compound, space group, system, method, calculated Eg [eV]
Cu2CdGeTe4, I-42m, at 0.5 GPa, HSE06, 0.77
zirconium vanadium nitride (ZrV2N), P4/nmm, -, AM05, 0.00